With r2SCAN+rVV10, we obtain for C10H8ClNO [No. 2] a distance to the next valence band of 0.18 eV.
Calculations on BiCa2BaNa3Sb2 [No. 38] with r2SCAN+rVV10 yield a distance to the next valence band of 0.05 eV.
With r2SCAN, we obtain for Na3IO4 [No. 31] a distance to the next valence band of 0.00 eV.
Calculations on KRb3Cs2Cl6 [No. 12] with r2SCAN+rVV10 yield a distance to the next valence band of 0.00 eV.
Calculations on Cs2TiI2Br4 [I4/mmm] with r2SCAN+rVV10 yield a distance to the next valence band of 0.00 eV.
With r2SCAN+rVV10, we obtain for MgTl6I2Br6 [No. 225] a distance to the next valence band of 0.00 eV.
With r2SCAN+rVV10, we obtain for C7H12N2O2 [No. 2] a distance to the next valence band of 0.10 eV.
With r2SCAN, we obtain for Zn2AlAsO6 [C2/c] a distance to the next valence band of 0.00 eV.
Calculations on K3Sb2N2O6F7 [No. 12] with r2SCAN yield a distance to the next valence band of 0.04 eV.
With r2SCAN+rVV10, we obtain for C3H6AuIN2S [No. 14] a distance to the next valence band of 0.00 eV.
With r2SCAN, we obtain for KMg3PdAs3O12 [No. 15] a distance to the next valence band of 0.53 eV.
With r2SCAN+rVV10, we obtain for BiRhTh [No. 216] a distance to the next valence band of 0.00 eV.